DFT results

a learned potential, on a structure that the potential relaxed and DFT didn't predicts that Cs$_3$PdAuO$_4$ in P$\bar{1}$, #2 has a volume by a learned potential, on a structure that it relaxed and DFT didn't of 26.32 Å³ per atom, a formation energy by a learned potential, on a structure that it relaxed and DFT didn't of -1.007 eV per atom and an energy above rivals by a learned potential, on a structure that it relaxed and DFT didn't of 41 meV per atom.
PBE gives Ni$_3$Ga$_7$ in Im$\bar{3}$m, #229 an energy of formation of -0.32 eV per atom.
r2SCAN predicts that CuS2 in P42/mnm has an energy of formation of -0.11 eV per atom.
r2SCAN gives double perovskite Cs$_2$NaScBr$_6$ in Fm$\bar{3}$m, #225 a bulk modulus of 19 GPa.
r2SCAN predicts that beta-Li$_2$TiO$_3$ in C2/c, #15 has a density of 3.46 g/cm³, an energy above competing phases of -56 meV/atom and a cohesive energy of 5.60 eV/atom. In the lab, it shows a density of 3.42 g/cm³.
r2SCAN gives Ca$_2$NiH$_5$ in Pmn2$_1$, #31 a largest atomic moment of 0.59 μB, a magnetisation of 0.00 T and a lead of parallel spins over the best other order of -38 meV per magnetic atom.
r2SCAN predicts that MgMnSe2 in P2221 has a volume of 20.3 Å³ per atom.
r2SCAN+rVV10 gives Rb2OsO2Cl4 in I4/mmm a density of 4.02 g/cm³, an energy above competing phases of 4 meV/atom and a cohesive energy of 3.90 eV/atom.
r2SCAN predicts that Ba2OSe in Pmmn has an energy of formation of -2.55 eV per atom.
PBE+U predicts that MnCr$_2$O$_5$ in P$\bar{1}$, #2 has an energy of formation of -2.09 eV per atom.
r2SCAN predicts that K2La2USe5 in R-3m has a density of 5.31 g/cm³, an energy above competing phases of 15 meV/atom, a cohesive energy of 4.72 eV/atom and a states at Fermi level of 0.23 per eV per atom.
r2SCAN predicts that PdAu$_2$Bi$_3$ in R$\bar{3}$m, #166 has a net moment of 0.00 μB per atom.